Computed values

HSE06-D3//r2SCAN+rVV10 predicts that TaCl5 adsorbed at the bare (-111) face of monoclinic HfO2 (associative (non-dissociative) adsorption at 0.76 nm⁻²) (remark: not checked against measurements) has a binding energy to the surface (negative if bound) of -3.79 eV.